We ran HSE06 on LaYGa2 (space group P4/mmm, No. 123) and found that its Debye temperature derived from elastic moduli is 274.2 K.